Calculated properties

PtBi in P63/mmc, on the lattice of PtSb by DFT (r2SCAN) (remark: doubtful) => Fermi velocity averaged over the Fermi surface 9.007 10⁵ m/s
BaIrSn in P4/nmm by BLYP => electronic density of states near the Fermi level (within about 0.2 eV) 0.633 states/eV per atom
Mg2Co2Pb in P4/mbm by SevenNet-l3i5 (machine-learned potential) (remark: doubtful: it relaxed to a cell whose proportions differ from the given one's by over 8%; without LO-TO splitting) => maximum zone-center phonon frequency (no LO-TO splitting) 264 cm-1
La3NbO7 in Pnma, +2.4% biaxial strain in the (100) plane by DFT (PBEsol) (remark: doubtful) => conduction-band effective mass 1.49 m_0
C5H4N2Se2 in P2_1/m, +2% biaxial strain in the (010) plane by PET-MAD-S 1.6+D3(BJ) (machine-learned potential) => V/N 12.3 Å³/atom
ordered Hf0.5Ti0.5O2 in Pmmn by DFT (r2SCAN) => V/N 10.4 Å³/atom
PbVO3 in P21/m, spins ferromagnetic by DFT (r2SCAN) => E_form -2.15 eV/atom
TiPtRu2Si4 in Pm by DFT (r2SCAN) => mass density 8.064 g/cc, mean NN distance 2.426 Å, lattice constant a 5.689 Å, b 3.112 Å, unit-cell edge length c 6.484 Å, β (conventional cell) 90.42 deg
Y4PtAl3 in Pmm2, -4.5% biaxial strain in the (010) plane by TPSS => electronic density of states near the Fermi level (within about 0.2 eV) 0.843 states/eV per atom
Ta2O5 in Pnma, on the lattice of V2O5 by hybrid DFT (HSE06) => computed energy gap 4.78 eV [experiment: unstrained Ta2O5 (phase not stated): band gap = 3.9 eV]
HfV2CrC4 in R3m by SevenNet-l3i5 (machine-learned potential) => compression modulus 302 GPa
C2H18CdN2O12S2 in P-1, at 1.5 GPa by B3LYP+SOC => computed minimum direct band gap 7.029 eV